Computed values

## AbC CbA-stacked PtSSe/SnS2 heterobilayer with PtSSe on top, ordered S-Pt-Se from the bottom, sites lettered from the bottom, anions in capitals, strained to a common lattice
r2SCAN+rVV10 results
remark: not checked against measurements
energy relative to AbC AcB stacking: 80.37 meV per unit cell
interlayer spacing between the facing atomic planes: 3.699 Å
electrostatic potential step (vacuum above minus below): 673.1 mV